Computed values

RPBE gives Ag at the Σ17 (410)[001] symmetric tilt grain boundary in fcc Cu (1.26 solutes per nm² of boundary) (remark: the same calculation in r2SCAN missed its lab check) a min. E_seg, E(most stable segregation site) − E(most stable site in bulk Cu) of -0.73 eV.